Calculated properties

crystal	symmetry	case	theory	E_vac − E_CBM [eV]
ordered PbS₀.₇₅Se₀.₂₅	Pmmn	(001)-oriented surface, 16.8 Å thick film	HSE06 hybrid DFT	3.5
BaInTaO₅	-	thin (110)-oriented layer, film thickness ~11 Å, plane indexed on the ordered lattice, Pb replacing the outermost Ba atoms	HSE06 hybrid DFT	3.0
HfZrTiS6	Cm	sheet, 1 layer	rVV10	5.7
discandium trisulfide (Sc₂S₃)	C2/c	(010)-oriented surface, 10.8 Å thick film	HSE06 hybrid DFT	3.8